| Compound | Space group | System | Theory | Remark | Result |
|---|---|---|---|---|---|
| the CsCl-type NiAl(110) / 6.9 N atoms per nm² / CsCl-type NiAl(110) junction | - | listed from the bottom up, close-packed rows parallel | DFT-r2SCAN | an idealized interface; a lower structure may exist | mean net Bader charge on interlayer N -2.26 e; min. N-Al interatomic distance, d_min 1.85 angstrom; min. N-Ni interatomic distance, d_min 1.89 angstrom |
| baddeleyite-type HfO2 | - | bromine replacing oxygen (BrO), on the O site with 3 Hf neighbours at a mean 2.08 Å, net spin 0 μB at charge +3 and 1 μB at charge +2 | DD-r2SCAN | it has rearranged away from the named sites; one charge is never the lowest (negative U) | (2+/3+) triple donor level above the valence band 1.40 eV; (2+/3+) triple donor level below the conduction band 5.18 eV |
| α-cristobalite SiO2(101) with 4.9 single silanols per nm² | - | reaction O-SiH3* + H2O2 → O-SiH2(OH)* + H2O (oxidant's insertion; following O-H* + SiH3(NiPr2) → O-SiH3* + HNiPr2; the grafted Si is bonded to one O of the surface), 1.63 nm² cell | transition-state theory on RPBE//r2SCAN+rVV10 | not checked against measurements | log10 of the reaction rate per free site in s⁻¹ from the gas at 1 Torr and 100 °C -5.9; log10 of the reaction rate per free site in s⁻¹ from the gas at 1 Torr and 200 °C -4.6; log10 of the reaction rate per free site in s⁻¹ from the gas at 1 Torr and 300 °C -3.7; log10 of the reaction rate per free site in s⁻¹ from the gas at 1 Torr and 400 °C -3.1; decadic logarithm of the kinetic constant in 1/s for an intermediate crossing the barrier at 100 °C -11.1; decadic logarithm of the kinetic constant in 1/s for an intermediate crossing the barrier at 200 °C -6.4 |
| rhombohedral La3Pd4 | R-3 | r2SCAN structure | r2SCAN + spin-orbit coupling + Boltzmann transport with a constant mean free path | not checked against measurements | transverse Lorentz-force magnetoresistance Δρ/ρ (mean over three axes, B × MFP = 100 T nm) 3.4 %; transverse Lorentz-force magnetoresistance Δρ/ρ (mean over three axes, B × MFP = 1000 T nm) 95 %; longitudinal Lorentz-force magnetoresistance Δρ/ρ0 (three-axis mean, B × mean free path = 100 T nm) 1.8 %; longitudinal Lorentz-force magnetoresistance Δρ/ρ0 (three-axis mean, B × mean free path = 1000 T nm) 38 % |
| dissociation of adsorbed BBr3 into adsorbed BBr2 and Br on Mo(110) | - | - | rev-vdW-DF2 | the saddle is mainly another motion than the bond's breaking; a reactant or product has no intact minimum | B–Br distance in the transition state, breaking bond 1.89 angstrom; imaginary frequency of the transition state (magnitude, rigid slab) 32 1/cm; net QTAIM charge on the adsorbate in the transition state -0.14 e; ΔZPE‡ (forward) -0.01 eV |
| pair of neutral Mn and Ba atoms in vacuum | - | lowest electronic state found, head-on collision, by centre-of-mass energy | scalar-relativistic MP2 | not checked against measurements | distance of closest approach r0 at E = 100 eV 1.091 angstrom; distance of closest approach r0 at E = 300 eV 0.861 angstrom; distance of closest approach r0 at E = 1000 eV 0.621 angstrom; distance of closest approach r0 at E = 3000 eV 0.4459 angstrom |
| the gas-phase reaction Rh(allyl)(chd) + NH3 → Rh(NH2)(chd) + propene | - | chd: 1,3-cyclohexadiene | ωB97M(2)//PBE0-D3(BJ) | not checked against measurements; the saddle lies below the separated products; the barrier from the reactants' complex may be much higher | enthalpy of activation at 298 K (one step, relative to separated reactants) 85.0 kJ/mol |
| the sublimation Cu3(C5HF6N2)3(s) → Cu3(C5HF6N2)3(g) (C5HF6N2 has SMILES FC(F)(F)c1cc(C(F)(F)F)[n-]n1) | - | molecular crystal, space group P-1, 2 formula units per primitive cell | r2SCAN-D4//rev-vdW-DF2 | the same calculation in rev-vdW-DF2 missed its lab check on differences between like compounds | sublimation energy at 0 K without ZPE 166.7 kJ/mol; sublimation enthalpy ΔH_sub at 298 K 161.8 kJ/mol; change in D4 dispersion energy on sublimation (static, gas minus crystal) 104.0 kJ/mol |
| Zn at the Mo(110)/α-Al2O3(0001) coincidence interface with Al-terminated α-Al2O3 | - | one solute atom per 0.77 nm², matched at 11:4 surface cells, rotated by 7.1°, Al2O3 strained by 2.4% and -3.9% | DFT-r2SCAN | not checked against measurements; an idealized interface, with no sites tried inside the Al2O3; the cell's two interfaces act on each other across the thin layer | solute segregation energy to the lowest-energy site from a substitutional site in bulk Mo (negative if bound) -1.21 eV |
| interstitial hydrogen near the interface between amorphous HfO2 and the underlying amorphous InGa3Zn2O8 | - | 6.0 Å into the amorphous HfO2 from interface 2, bonded to 1 O at charge +1, bonded to 2 Hf at charge -1 | HISS | one site in one model; shallow levels aren't counted | charge state stable throughout the band gap of amorphous InGa3Zn2O8 1 e |
| α-Al2O3(0001) hydroxylated to 15.3 bridge-bonded OH per nm² | - | ordered monolayer of the aminosilane C6H17NSi (O-H* + R-SiMe2(NMe2) → O-SiMe2R* + HNMe2, R = ethyl), 3.41 molecules per nm², 2 per cell | rev-vdW-DF2 | not checked against measurements | ΔE_rxn per molecule (vs uncoated surface + gas, negative if favourable) 0.23 eV; monolayer formation energy per unit area from the uncoated surface and the gas (negative if favourable) 0.8 eV/nm² |
| gaseous CoH(CO)4 | - | name: tetracarbonylhydridocobalt | ωB97M-V//ωB97X-D3(BJ) | - | cation relaxation energy (E_relaxed − E_neutral geometry) -0.84 eV |
| cubic Al3Lu | Pm-3m | stoichiometric crystal | r2SCAN + transition-state theory with r2SCAN vibrations | this method missed its lab check on diffusion in compounds; a lower path may exist | local Arrhenius slope at 300 °C, as an activation energy, of the net-transport (not tracer) diffusivity of Al 2.15 eV; log10 D_Al (cm²/s) at 100 °C, net transport, not tracer -29.2; log10 D_Al (cm²/s) at 300 °C, net transport, not tracer -19.1; log10 D_Al (cm²/s) at 400 °C, net transport, not tracer -16.3; pre-exponential term D0 of Al diffusion (net transport, not tracer) 0.6 cm²/s; activation volume for net-transport (non-tracer) diffusion of Al 0.48 atomic volumes |
| gas-phase reaction Ti(NH2)4 → Ti(NH2)3 + NH2 | - | - | a collision-limit estimate on PBE0-D3(BJ) | not checked against measurements | upper limit of log10 k∞ (k∞ in s⁻¹) at 200 °C -19.5; upper limit of log10 k∞ (k∞ in s⁻¹) at 300 °C -13.0; upper limit of log10 k∞ (k∞ in s⁻¹) at 400 °C -8.4 |
| gas-phase silylation MoO2(acac)2 + SiH4 → MoO2(SiH3)(acac) + Hacac | - | Hacac: acetylacetone (enol), acac: acetylacetonate | transition-state theory with Eckart tunneling on ωB97M-V//ωB97X-D3(BJ) (ωB97X-V for some structures) | not checked against measurements | log10(k∞/k_coll) at 100 °C -32.1; log10(k∞/k_coll) at 200 °C -26.3; log10(k∞/k_coll) at 300 °C -22.4; log10(k∞/k_coll) at 400 °C -19.7 |
| wz-GaN:Ca,Ti with 12.5% Ca and 12.5% Ti as percentages of all cation sites | - | stress-free, one quasi-random Ga36Ca6Ti6N48 cell, single domain | DFT-r2SCAN | not checked against measurements | second-order elastic constant C11 277 GPa; second-order elastic constant C12 130 GPa; second-order elastic constant C13 105 GPa; second-order elastic constant C33 271 GPa; second-order elastic constant C44 75 GPa |
| baddeleyite (ZrO2) | - | bismuth replacing zirconium (BiZr) | DFT-HSE06 | spin-orbit coupling matters here, and is left out; the host's gap may be too narrow; this method missed its lab check | (-/+) transition level above the valence band 2.00 eV; (-/+) transition level below the conduction band 3.27 eV |
| HfO2 with the monoclinic P21/c structure and dual cation substitution by Sc (6.25%) and Ta (6.25%) | - | stress-free, one quasi-random Hf28Sc2Ta2O64 cell | DFT (LDA) | - | orientationally averaged static dielectric constant, clamped cell 17.9; smallest eigenvalue of the static εr tensor at zero strain change 14.5; middle eigenvalue of the static dielectric tensor at fixed strain 18.7; ε_max^S (static, largest principal value) 20.6 |
| Ru(dmpd) adsorbed on Ru(10-15) | - | dmpd: 2,4-dimethylpentadienyl | rev-vdW-DF2 | this method missed its lab check | formation energy E_f with respect to solid ruthenium and gaseous CH4 and H2 3.85 eV |
| a-InZnO (In:Zn = 1:3) | - | Zn atom (bonded to 4 O; 3.71 Å from the defect) at an O vacancy holding one H (charge -1; as H on metal; the missing O was bonded to 2 In and 2 Zn; nearest metals Zn at 1.8 Å, In at 2.0 Å, In at 2.3 Å, Zn at 2.4 Å and Zn at 3.3 Å) | LAK on r2SCAN geometries | such values missed their lab check; a learned potential made the glass; it may ionize in a larger cell; metals trap two of the electrons, and in HSE06 such forms are almost never as stable as charge +1; the sign means little, as η is near 1 | ⁶⁷Zn NMR quadrupolar coupling parameter C_Q -28.3 MHz |
| orthorhombic PtSi | Pnma | - | RPBE + defect scattering theory | not checked against measurements; the crystal distorts easily, so it may depend on the cell | Δρ0 per at.% excess Pt, Si-vacancy-compensated, dilute limit 35.2 μΩ-cm; Δρ0 per at.% excess Si, Pt-vacancy-compensated, dilute limit 73.2 μΩ-cm |
| clean W(110) surface | - | reaction Ru(tmm)(CO)3 → C7H5O3Ru* + H* (by C-H scission; Ru(tmm)(CO)3 = tricarbonyl(trimethylenemethane)ruthenium), 1.13 nm² cell, gas at 10 Pa | transition-state theory on rev-vdW-DF2//r2SCAN+rVV10 | this method missed its lab check on sticking probabilities; the adsorbed molecule has a nearly broken bond | activation energy of the reaction from the adsorbed state, from the local Arrhenius slope at 250 °C 0.24 eV; log10 of the first-order rate constant for reaction of the adsorbed species, in s⁻¹, at 250 °C 11.2 |
| pseudomorphic Mo on bare ZrN(100) | - | - | DFT-PBEsol | the same calculation in r2SCAN+rVV10 missed its lab check on wetting | energy cost per film atom of growing monolayer 1 from strain-free bulk metal (negative when wetting is favoured) 2.17 eV; energy per atom to add ML 2, referenced to strain-free bulk metal -0.95 eV; energy per atom to add ML 3, referenced to strain-free bulk metal 0.42 eV; Δγ for the first monolayer, bulk-metal reference 3.32 J m⁻²; average energy per atom to desorb the whole first monolayer as free atoms 4.95 eV |
| aqueous equilibrium [MoO3(OH)]⁻ + H3PO4 + H2O ⇌ [MoO2(HPO4)(OH)(H2O)2]⁻ | - | ligand, in any protonation state: phosphate | ωB97M-V/SMD//B3LYP-D4 with 12 explicit outer waters plus a DLPNO-CCSD(T) correction found without them | not checked against measurements, and ωB97M-V/SMD's mean absolute error on binding constants is 1.8 log units | logarithm of the equilibrium constant (log_10 K) at 25 °C 1.4 |
| a-InGaO (In:Ga = 3:1) | - | Ga atom (bonded to 5 O at 1.87 to 2.12 Å), defect-free, quenched sample 1 | HSE06 on r2SCAN geometries | such values missed their lab check; a learned potential made the glass | gallium-71 quadrupolar coupling C_Q -14.5 MHz |
| amorphous In-Ga oxide (In:Ga = 1:1) | - | Ga atom (bonded to 4 O; 2.98 Å from the defect) at interstitial H (charge +1; as a hydroxyl; nearest metals Ga at 2.4 Å, In at 2.7 Å, Ga at 3.0 Å, Ga at 3.0 Å and In at 3.1 Å) | DFT-r2SCAN | such values missed their lab check; a learned potential made the glass | gallium-71 quadrupolar coupling C_Q 22.9 MHz; ηQ 0.73 |
| C(OH)⁺ formation from gas-phase HOCO (e⁻ + HOCO → C(OH)⁺ + O + 2e⁻) | - | parent molecule: hydroxyformyl radical | ωB97M-V//ωB97X-D3(BJ) | not checked against measurements | thermochemical reaction threshold ΔE(0 K) 14.46 eV |
| a-InGaZnO4 (cooling rate 3 K/ps) | - | O atom (bonded to 1 In, 1 Ga and 2 Zn; to 1 In, 1 Ga and 1 Zn without the defect; 3.11 Å from the defect) at an O vacancy holding two H (charge 0; as two H on metals; the missing O was bonded to 1 In, 1 Ga and 1 Zn; nearest metals Zn at 2.1 Å, In at 2.1 Å, Zn at 2.7 Å, Ga at 3.0 Å and Ga at 3.1 Å) | HSE06 on r2SCAN geometries | such values missed their lab check; a learned potential made the glass | C_Q (e²qQ/h) of ¹⁷O 4.20 MHz |
| β-MoSi2 | - | oxygen replacing silicon (OSi) | r2SCAN with HSE06 band edges | an unsure finite-size correction; a charge may not be stable; a less sure level; this method missed its lab check | (4-/2-) transition level above the valence band 0.16 eV; (4-/2-) transition level below the conduction band 0.38 eV |
| LiNbO3 | R3c | LiNbO3-type structure, in tension along [2-1-10], other stresses relaxed | RPBE | not checked against measurements | nominal tensile strain at the stress maximum 6.2 % |
| cubic diamond (C) | - | substitutional germanium dopant (GeC), neutral, 1e20 defects/cm³ | r2SCAN + T-matrix and Boltzmann transport | this method missed its lab check | phonon thermal conductivity at 300 K with the defect's mass mismatch but unchanged force constants 604 W m⁻¹ K⁻¹; κL (300 K, defect IFC perturbation only) 1180 W m⁻¹ K⁻¹ |
| gas-phase DEA pathway of AlCl2(NH2) with AlCl2⁻ as the ionic fragment and NH2 as the neutral fragment | - | - | CCSD(T)//ωB97X-D3(BJ) | not checked against measurements | thermochemical reaction threshold ΔE(0 K) 2.26 eV |